gas-phase reaction InMe2(OH) → InMe2 + OH by a collision-limit estimate on ωB97M-V//PBE0-D3(BJ) (remark: not checked against measurements) → log10 of an upper bound on the high-pressure rate constant in s⁻¹ at 200 °C -25.3, log10 of an upper bound on the high-pressure rate constant in s⁻¹ at 300 °C -17.8, log10 of an upper bound on the high-pressure rate constant in s⁻¹ at 400 °C -12.5
non-crystalline In-Ga oxide of metal composition In:Ga = 3:1, Ga atom (bonded to 5 O; 3.90 Å from the defect) at an O vacancy holding one H (charge -1; as H on metal; the missing O was bonded to 1 In and 2 Ga; nearest metals Ga at 1.7 Å, Ga at 1.9 Å, In at 2.0 Å, In at 3.2 Å and Ga at 3.2 Å) by LAK on r2SCAN geometries (remark: such values missed their lab check; a learned potential made the glass; it may ionize in a larger cell; metals trap two of the electrons, and in HSE06 such forms are almost never as stable as charge +1) → ⁷¹Ga quadrupolar coupling constant C_Q 9.0 MHz
single Zr-for-Si substitution in the top atomic layer of the Si-terminated (112) facet of tetragonal-phase MoSi2 by BEEF-vdW on rescaled rev-vdW-DF2 geometries (remark: the same calculation in rev-vdW-DF2 missed its lab check on pure metals) → substitutional formation energy E_form (Zr supplied by solid zirconium, Si removed to solid silicon) -0.31 eV, E_seg (vs. equivalent site 4.4 Å deep, negative when this site is preferred) -1.64 eV
amorphous phase of InGaZnO4 (270 K/ps quench), O atom (bonded to 1 In, 2 Ga and 1 Zn; 2.83 Å from the defect) at an O vacancy holding one H (charge -1; as H on metal; the missing O was bonded to 2 In, 1 Ga and 1 Zn; nearest metals In at 1.9 Å, Ga at 1.9 Å, Zn at 2.0 Å, In at 2.7 Å and Ga at 3.6 Å) by r²SCAN (remark: such values missed their lab check; a learned potential made the glass; it may ionize in a larger cell; metals trap two of the electrons, and in HSE06 such forms are almost never as stable as charge +1) → ¹⁷O QCC (C_Q) 1.93 MHz, asymmetry parameter η of the electric field gradient tensor 0.58
gas-phase reaction Al(CH3CH(CH2)CH3)2(MeCp) → Al(CH3CH(CH2)CH3)(MeCp)(CH3) + CH3CHCH2 by CCSD(T)//PBE0-D3(BJ) (remark: the same calculation in ωB97M-V missed its lab check on main-group barriers; a bond opens before this saddle, over an unknown barrier) → activation enthalpy of an individual reaction step at 298 K 177.4 kJ mol⁻¹
amorphous HfO2 with 6.7 OH per 100 Å² of surface, reaction O-H* + Ru(EtCp)2 → O-Ru(EtCp)* + EtCpH (Ru(EtCp)2 = bis(ethylcyclopentadienyl)ruthenium), lateral cell area: 1.19 nm² by r2SCAN+rVV10 (remark: one patch of a glass that a learned potential made) → d(Ru–O) of the new bond in the product 2.19 Å
quartz (SiO2) (P3_221, trigonal), Pt dopant on a Si site, M_tot = 1 μ_B at q = -1, M_tot = 0 μ_B at q = -2, metastable state at q = -2 by HSE06 → (2−/−) charge transition level above the VBM 5.44 eV, (2−/−) charge transition level below the CBM 2.38 eV
a-InGaZnO (In:Ga:Zn = 1:3:2), Ga atom (bonded to 4 O at 1.80 to 1.87 Å) (the higher in coupling of 2 such), defect-free, melt-quenched sample 7 by r2SCAN with semicore states (remark: such values missed their lab check; a learned potential made the glass) → ⁷¹Ga quadrupolar coupling constant C_Q 18.9 MHz